First-principles data

| Crystal | Theory | Cu–C distance in the transition state, breaking bond [angstrom] | Imaginary frequency of the transition state (magnitude, rigid slab) [1/cm] | net QTAIM charge on the adsorbate in the transition state [e] | ZPE difference between transition state and initial state [eV] |
|---|---|---|---|---|---|
| reaction Cu(C2H4)* → Cu* + C2H4* on Al-terminated θ-CuAl2(001) | rev-vdW-DF2 | 2.76 | 38 | -2.11 | -0.05 |